DFT results

r2SCAN gives the complex formed by Fe substituting for Ga and Zn substituting for Ga in β-Ga2O3 (lowest-energy configuration for each charge state) (remark: the spin is unsure; not checked against measurements) a transition level above valence band (+1/0) of 0.57 eV, a pressure coefficient of the transition level's height above the valence band (+1/0) of 18 meV/GPa and a pressure coefficient of the transition level's depth below the conduction band (+1/0) of 27 meV/GPa. HSE06 predicts that the complex formed by the Si vacancy and H in an interstitial position in zinc-blende Si0.5Ge0.5 [F-43m, cubic] (atomically ordered alloy, net magnetization 2 μB/cell (q = -1), 1 μB/cell (q = -2)) (remark: the spin is unsure) has a transition level above valence band (-1/-2) of 0.86 eV and a transition level below conduction band (-1/-2) of 0.24 eV. r2SCAN+rVV10 with HSE06 band edges gives As substituting for Al in ordered Ga0.5Al0.5Sb [P-4m2, tetragonal] (chemically ordered alloy) (remark: spin-orbit coupling matters here, and is left out) a transition level above valence band (+1/0) of 0.62 eV and a transition level below conduction band (+1/0) of 0.47 eV. DD-RSH-CAM predicts that H in an interstitial position in ordered Ga0.25Al0.75P [P-43m, cubic] (chemically ordered alloy) (remark: a lower state may be missing; this method missed its lab check) has a transition level above valence band (+1/-1) of 1.46 eV and a transition level below conduction band (+1/-1) of 0.99 eV. HSE06 predicts that the complex formed by Nb substituting for Zr and H in an interstitial position in baddeleyite (ZrO2) (lowest-energy configuration for each charge state) (remark: not checked against measurements) has a transition level above valence band (0/-1) of 4.24 eV, a pressure coefficient of the transition level's height above the valence band (0/-1) of 16 meV/GPa and a pressure coefficient of the transition level's depth below the conduction band (0/-1) of -19 meV/GPa. DD-r2SCAN predicts that the complex formed by Ti substituting for Hf and Li in an interstitial position in baddeleyite-type HfO2 (lowest-energy configuration for each charge state) (remark: not checked against measurements) has a transition level above valence band (0/-1) of 5.31 eV, a pressure coefficient of the transition level's height above the valence band (0/-1) of 31 meV/GPa and a pressure coefficient of the transition level's depth below the conduction band (0/-1) of -23 meV/GPa. HSE06 predicts that Sn on La's site in hexagonal La2O3 [P-3m1] (net spin 0 μB at charge +1 and 1 μB at charge 0, in a metastable form at charge 0) (remark: one charge is never the lowest (negative U)) has a transition level above valence band (+1/0) of 3.51 eV and a transition level below conduction band (+1/0) of 1.73 eV. r2SCAN+rVV10 on r2SCAN geometries gives an Mo atom inserted into amorphous Y2Si2O7 (ensemble mean over amorphous models, lowest-energy site in each) (remark: not checked against measurements; a learned potential made the glass) a transition level above valence band (+5/+4) of 0.72 eV, a transition level above valence band (+4/+3) of 1.44 eV, a transition level above valence band (+3/+2) of 2.41 eV, a transition level above valence band (+2/+1) of 2.90 eV and a transition level above valence band (+1/0) of 3.45 eV.